compound & case & theory & remark & result \\
\hline
Si substituting for Ni at the Σ3 (112)[1-10] symmetric tilt grain boundary in CsCl-type NiAl & substituting for Ni 2.4 Å from the boundary plane, one solute atom per 0.80 nm² & r2SCAN & not checked against measurements & bulk-to-segregation-site energy difference for the solute, substitutional in bulk NiAl as reference (negative = exothermic segregation) 0.05 eV \\
P substituting for Ni at the coincidence interface of NiAl(110) with O-terminated α-quartz SiO2(0001) & one solute atom per 1.74 nm², matched at 15:8 surface cells, rotated by 30°, SiO2 strained by 2.9% and 0.8% & PBEsol & not checked against measurements; an idealized interface, with no sites tried inside the SiO2; the partner has distorted & segregation energy at the most stable site, relative to a substitutional site in bulk NiAl (negative = favorable segregation) -3.48 eV \\